Simulation summary

| crystal | symmetry | theory | remark | formation energy per atom [eV per atom] | measured |
|---|---|---|---|---|---|
| O4SiZr | P-4m2 | r2SCAN | doubtful: it includes the strain energy of another functional's geometry | -2.8 | O4SiZr (tetragonal, I41/amd): formation enthalpy = -1990 kJ/mol |
| CoAuNi2Ge4 | Pm | MACE-MPA-0 (machine-learned potential) | - | -0.2 | - |
| K2NbO6Ta | Amm2 | PBEsol | - | -2.7 | - |
| Ba2Co2Pd3Al4 | Cmce | PBE | - | -0.5 | - |
| CHfN4V4 | R3m | MACE-MPA-0 (machine-learned potential) | - | -1.1 | - |
| Be3CaO4 | P-62c | PBE | - | -2.8 | - |
| Cd8Lu3Ni3Pt | Fm-3m | PBE | - | -0.3 | - |
| HfNb3CN3 | Amm2 | PBE | doubtful: it includes the strain energy of another functional's geometry | -1.1 | - |
| GaGe2InTe5 | P3m1 | rev-vdW-DF2 | - | -0.2 | - |
| MoS8Sn2Ta | Pmm2 | PBE+D3(BJ) | - | -0.5 | - |
| C3Hf2Si3Sn2 | R3m | r2SCAN | doubtful: it includes the strain energy of another functional's geometry | 0.4 | - |
| beta-BiFeO3 | Pnma | PBE | - | -1.2 | - |
| Co3Rh3TiW | P-4m2 | r2SCAN | doubtful: it includes the strain energy of another functional's geometry | -0.2 | - |
| CdO3PbZn | P4mm | r2SCAN | doubtful: it includes the strain energy of another functional's geometry | -1.1 | - |
| Ba2LaNbO6 | Amm2 | SevenNet-0+D3(BJ) (machine-learned potential) | - | -3.0 | - |
| AuBiS2 | P3m1 | r2SCAN | doubtful: it includes the strain energy of another functional's geometry | 0.0 | - |
| AsGaInSb | P3m1 | rSCAN | doubtful: it includes the strain energy of another functional's geometry | -0.3 | - |
| GeO4Sn | P321 | r2SCAN | - | -1.6 | - |
| zinc-blende BiGa | - | PET-MAD-S 1.6 (machine-learned potential) | - | 0.0 | - |
| HgPb4Pt | I422 | SevenNet-0 (machine-learned potential) | - | 0.0 | - |
| N6Nb5 | P63/mcm | PET-OMat-S (machine-learned potential) | - | -1.0 | - |
| theta-Ni2Si | - | PBEsol | - | -0.6 | Ni2Si (anti-PbCl2 type, low-temperature form, Pnma): formation enthalpy = -132 kJ/mol (298 K) |
| MgO4Pb3 | P4/mmm | LDA | - | -1.4 | - |
| CHgNi3 | Pm-3m | PET-OMat-S (machine-learned potential) | - | 0.1 | - |
| CHfSiW | R3m | SevenNet-l3i5 (machine-learned potential) | - | -0.5 | - |
| AgIrRu2 | Pmm2 | PET-OMAD-S (machine-learned potential) | - | 0.4 | - |
| HfTaV2Si4 | Pmmm | PBE | doubtful: it includes the strain energy of another functional's geometry | -0.3 | - |
| InN4ScY2 | R3m | PET-OMat-S+D3(BJ) (machine-learned potential) | - | -1.4 | - |
| Mo2N5W3 | Amm2 | PBEsol | - | -0.4 | - |
| HfO4Zr | P4/mmm | PBE | doubtful: it includes the strain energy of another functional's geometry | -3.4 | - |
| Li2NbO6Ta | R3 | SevenNet-0 (machine-learned potential) | - | -2.6 | - |
| CaHfO6PbSr | F-43m | PW91 | doubtful: it includes the strain energy of another functional's geometry | -2.5 | - |